Simulation summary

With r2SCAN meta-GGA, we obtain for double perovskite Ba2O6OsY a mean Bader basin volume (Ba) of 22.6 Å³, a mean Bader basin volume (Y) of 11.7 Å³, a mean Bader basin volume (Os) of 10.5 Å³ and a mean Bader basin volume (O) of 13.2 Å³. With HSE06 hybrid DFT, we obtain for FeNbO4 (Pna21) a sizes of the largest moments within atomic spheres (Fe) of 3.95 μB. With r2SCAN meta-GGA, we obtain for Co5Sc6 (Immm) a largest spin moment within a sphere of 1.21 μB. Calculations on Pd9Sn2V (P4/mmm) with r2SCAN meta-GGA yield a mean Bader basin volume (V) of 10.3 Å³, a mean Bader basin volume (Pd) of 16.1 Å³ and a mean Bader basin volume (Sn) of 15.4 Å³. With r2SCAN meta-GGA, we obtain for C2GaHf4Zn (P-6m2) a calculated band gap with spin-orbit coupling of 0.00 eV. Calculations on CaS3Y2 (P-3m1) with r2SCAN meta-GGA yield a resistivity times mean free path along worst axis of 77.3 ×10⁻¹⁶ Ω m². With r2SCAN+rVV10, we obtain for C6H6N2O2 (P21/c) an energy above hull of 198 meV/atom, a cohesive energy of 5.03 eV/atom and a density of 1.61 g/cm³. Calculations on Ga3Ir4La2Sn (P-4m2) with r2SCAN meta-GGA (remark: metallic, and in good metals electrons carry most of the heat) yield a bulk over shear modulus of 3.87, a longitudinal sound speed of 4.05 km/s, a transverse sound speed of 1.77 km/s, a mean sound speed of 2.00 km/s, a Debye temperature of 221 K and a minimum lattice thermal conductivity of 0.58 W/(m K).